First-principles data

1. dissociation of adsorbed SiFCH₃ into adsorbed CH₃ and SiF on the Si-terminated CoSi₂(111) surface: rev-vdW-DF2 (remark: this method missed its lab check) energy barrier for the surface reaction from the adsorbed initial state 1.36 eV
2. carbon-depositing step CH₂C(O)CHCC(CC)CC* → CH₂C(O)CHCC(C)CC* + C* on the (10-11) face of ruthenium: rev-vdW-DF2 (remark: this method missed its lab check) energy barrier for the surface reaction from the adsorbed initial state 0.99 eV
3. surface reaction SiCl₄_ad → SiCl₃_ad + Cl_ad on Si-terminated MoSi₂(112) (tetragonal phase) in the presence of 7.3 coadsorbed N per nm², simulation cell of 1.24 nm² in the surface plane: rev-vdW-DF2 (remark: this method missed its lab check on clean surfaces' barriers; the surface itself rearranges; the layer has a lower arrangement that the search missed; may include a further rebuilding of the surface) energy barrier for the surface reaction from the adsorbed initial state 0.72 eV
4. CHCHCCHCH* → CHCHC* + C₂H₂* on Al-terminated θ-CuAl₂(001): r²SCAN+rVV10//rev-vdW-DF2 (remark: the same calculation in rev-vdW-DF2 missed its lab check; a much lower path may exist) energy barrier for the surface reaction from the adsorbed initial state 1.45 eV